## bilayer of α-In2Se3 (fourfold side up) on α-In2Se3 (fourfold side down) in AbBcA AcBbA stacking, under +2% biaxial strain, stacking listed bottom to top, anions in uppercase
rev-vdW-DF2 results
remark: not checked against measurements; sensitive to the choice of valence shells
energy difference relative to the AbBcA BaCcB stacking configuration: 123.65 meV per unit cell
interlayer distance between facing atomic planes: 3.819 Å